* wurtzite AlN (space group P63mc), O on N's site next to Zn on Al's site, charge 0, atom: Zn with 3 N at 1.96 to 1.98 Å and 1 O at 2.25 Å, part of the defect: r2SCAN net Bader charge on Zn in the ground state 1.08 e
* ZnSe, P_Se defect, charge -1: r2SCAN average net Bader charge of 4 zinc atoms at a distance of 2.3 Å from the defect centre 0.73 e, average net Bader charge of 11 selenium atoms at a distance of 4.0 Å from the defect centre -0.80 e
* zinc-blende GaP (space group F-43m), Zn on Ga's site next to a vacancy of P, charge +2, atom: Zn with 3 P at 2.29 Å, part of the defect: r2SCAN net Bader charge on Zn in the ground state 0.60 e
* monoclinic Ga2O3, Ti_Ga-Zn_Ga pair, charge 0, on the Ga site with 6 O at 1.94 to 2.07 Å, atom: Zn with 6 O at 1.98 to 2.26 Å, part of the defect: r2SCAN net Bader charge on Zn in the ground state 1.39 e
* Nb4N3 (space group I4/mmm), Zn diffusion by exchange with a vacancy, on Nb's site, paired with a vacancy of Nb: r2SCAN net atomic charge of Zn from Bader analysis, lowest-energy state 0.44 e, m_Zn, lowest-energy state 0 Bohr magnetons, ground-state relaxation volume -3.8 Å³, shortest Zn-N distance in the lowest-energy state 2.27 Å, shortest Zn-Nb distance in the lowest-energy state 2.78 Å
* fluorinated wurtzite ZnO(10-10) with 11.9 F per nm², surface Zn atom (bonded to 2 O and F, and to Cl of the adsorbate; 1.2 Å below the adsorbate-free surface's top heavy atom) beside reacted SiH2Cl2 (split into ClFH2Si (with F from the slab, with no bond to the surface) and Cl (on Zn)), coverage 0.75 per nm²: r2SCAN on r2SCAN+rVV10 geometries (remark: the surface is metastable, as it has a lower form; other products may be lower) net Bader charge of the zinc atom in the ground state 1.32 e, atoms-in-molecules (AIM) charge on Zn with the core vacancy present and its charge counted 1.90 e
* TaN (space group P-62m), Zn_Ta defect, the lowest of the inequivalent sites: r2SCAN partial charge on zinc from Bader analysis 0.92 e, Zn site moment, m(Zn) 0 Bohr magnetons, trace of the relaxation volume tensor -1.1 Å³, shortest zinc-nitrogen distance 2.03 Å
* amorphous InGaZnO4 with 6.9 OH groups/nm², surface Zn atom (bonded to 4 O; 2.5 Å below the adsorbate-free surface's top heavy atom) beside the adsorbed product of the step O-In(acac)2* + H2O → O-In(OH)(acac)* + Hacac (earlier: In(acac)3 binds at O-H and loses acac as Hacac), coverage 0.86 per nm²: r2SCAN on r2SCAN+rVV10 geometries (remark: one small patch, and a learned potential made the glass; the surface is metastable, as it has a lower form; the product may have lower forms) net Bader charge of the zinc atom in the ground state 1.30 e, atoms-in-molecules (AIM) charge on Zn with the core vacancy present and its charge counted 1.90 e
* TaB2 (space group P6/mmm), Zn on B's site: r2SCAN partial charge on zinc from Bader analysis -0.52 e, Zn site moment, m(Zn) 0 Bohr magnetons, trace of the relaxation volume tensor 9.6 Å³, shortest zinc-boron distance 1.95 Å
* Nb (space group Im-3m), Zn_Nb defect: r2SCAN partial charge on zinc from Bader analysis -0.72 e, Zn site moment, m(Zn) 0 Bohr magnetons, trace of the relaxation volume tensor -3.6 Å³, shortest zinc-niobium distance 2.87 Å
* RhAl (space group Pm-3m), Zn_Rh defect: r2SCAN partial charge on zinc from Bader analysis -0.52 e, Zn site moment, m(Zn) 0 Bohr magnetons, trace of the relaxation volume tensor 2.5 Å³, shortest zinc-aluminum distance 2.61 Å, shortest zinc-rhodium distance 2.97 Å
* wurtzite GaN (space group P63mc), Ge on Ga's site next to Zn on Ga's site, charge 0, atom: Zn with 4 N at 2.00 to 2.07 Å, part of the defect: r2SCAN net Bader charge on Zn in the ground state 1.10 e
* Ti2AlN (space group P6_3/mmc), Zn_Al defect: r2SCAN partial charge on zinc from Bader analysis -1.05 e, Zn site moment, m(Zn) 0 Bohr magnetons, trace of the relaxation volume tensor 0.1 Å³, shortest zinc-titanium distance 2.83 Å, shortest zinc-aluminum distance 2.96 Å